Computed values

Crystal	Symmetry	Case	Functional	Remark	Lowest zone-centre optic mode frequency (negative when imaginary) [cm^-1]
MnZnSn	P4/nmm	constrained to the MnZnGe lattice	HISS	-	81.28
cobalt monoboride	P63/mmc	constrained to the PtB lattice	GGA-PBEsol	-	95.12
V3Mn	P4/mmm	-	GGA-PBEsol	-	187.8
Ta4Au	I4/m	-1% biaxial strain in the (110) plane	PET-OMAD-S (machine-learned potential)	-	94.63
CdZn2SeTe2	P2	uniaxial [010] strain of +2.4%, laterally clamped	Stillinger-Weber (force field)	doubtful: it relaxed to a cell whose proportions differ from the given one's by over 8%	14.01
Rh2NiInB	P4/mmm	-	MACE-MPA-0 (machine-learned potential)	-	101.3
BiRhCl6	C2	constrained to the BiRhBr6 lattice	r2SCAN+D3(BJ)	-	-29.17
tellurium dioxide	Fdd2	applied [100]–[010] shear of +4.5%	r²SCAN	-	136.8